Computed values

1. hexagonal La2O3 (space group P-3m1), Ge on La's site next to Ge on La's site, charge -1, spin 1/2, about C1 symmetry, nucleus: La with 7 O at 2.33 to 2.88 Å, 3.81 Å from the atom with the most spin: DD-PBE0 on HSE06 geometries (remark: this charge is never the stable one; the isotropic part lacks core polarization) ¹³⁹La Fermi contact hyperfine coupling 46.2 MHz, axial component T of the ¹³⁹La A-tensor (A∥ = a_iso + 2T) 3.03 MHz